First-principles data

With PBEsol, we obtain for C migration by the interstitial mechanism in Nb (Im-3m) (path: the lowest for long-range travel) (remark: this method makes the host too soft in shear; an unconfirmed saddle; this method missed its lab check) a minimum ∂Em/∂ε_biax over orientations, (110) plane, tensile strain positive of -42 meV/%, a highest slope of migration energy vs. tensile biaxial strain in the (110) plane among hop orientations of 70 meV/%, a minimum strain derivative of the migration barrier over orientations, uniaxial stress along [100] (tensile strain positive) of -43 meV/% and a highest change in migration barrier per unit tensile strain over all orientations, uniaxial stress along [100] of 77 meV/%.